When C8H7N3O in P2_1/c is calculated with r2SCAN+rVV10 shifted to the HSE06 gap, the onset of direct absorption at 1 per μm is 4.30 eV, the computed onset above band gap is 0.06 eV, the onset of direct absorption at 10 per μm is 4.31 eV, the direct absorption at 589 nm is 0.00 per μm and the efficiency of an ideal solar cell 0.5 μm thick by direct absorption is 0.0 %.